{"compound": "Fm-3m LaMg₃(100) on top of I-42d CaGeN₂(001)", "method": "r2SCAN+rVV10", "shortest interatomic distance across the interface [angstrom]": 2.12, "interfacial dipole [eV]": 0.212}
{"compound": "Fm-3m potassium bromide (110)/Fm-3m ceria(110), coincidence cell 2", "method": "r2SCAN+rVV10 with HSE06 band edges", "band offset VBM(KBr) − VBM(CeO₂) [eV]": -0.346, "band offset CBM(KBr) − CBM(CeO₂) [eV]": 1.69}
{"compound": "monolayer MoTe2 on NiTe2", "method": "r2SCAN+rVV10 with HSE06 band edges", "remark": "this method failed a lab check: a barrier's change between two contacts, against spectra", "n-type Schottky barrier height [eV]": 0.725, "p-type Schottky barrier height [eV]": 0.650}
{"compound": "Be1 Cd1 S2", "space_group": "Pna2₁, orthorhombic", "method": "HSE06 with spin-orbit coupling where it matters, averaged at 300 K, over all directions", "average hole effective mass (HSE06) [m_0]": 1.02}